We ran r2SCAN+rVV10 on NpCu₃Rb₂F₁₂ [#5] and found that its sizes of spin moments (with spin-orbit coupling, Cu) is 0.75 μB and its sizes of spin moments (with spin-orbit coupling, Np) is 2.45 μB. When BiLaCa [#139] is calculated with r2SCAN+rVV10, the sizes of spin moments (with spin-orbit coupling, La) is 0.26 μB and the net spin moment (with spin-orbit coupling) is 0.47 μB per formula unit. We ran r2SCAN+rVV10 on MnSbSe2I [C2/m] and found that its sizes of spin moments (with spin-orbit coupling, Mn) is 4.39 μB. We ran r2SCAN+rVV10 on K2PbPuBr8 [P2/m] and found that its sizes of spin moments (with spin-orbit coupling, Pu) is 3.83 μB. When PuCs₂I₅Cl [#107] is calculated with r2SCAN+rVV10, the sizes of spin moments (with spin-orbit coupling, Pu) is 3.84 μB and the net spin moment (with spin-orbit coupling) is 3.92 μB per formula unit. When Sn₄Ga₂Mn₆Zr [#191] is calculated with DFT (r2SCAN), the sizes of spin moments (with spin-orbit coupling, Mn) is 3.65 μB. We ran DFT (r2SCAN) on Sn₂ULi₃S₆ [#12] and found that its sizes of spin moments (with spin-orbit coupling, U) is 1.11 μB. We ran r2SCAN+U on Tl2AgNpCl8 [P2/m] and found that its sizes of spin moments (with spin-orbit coupling, Ag) is 0.00 μB and its sizes of spin moments (with spin-orbit coupling, Np) is 2.73 μB.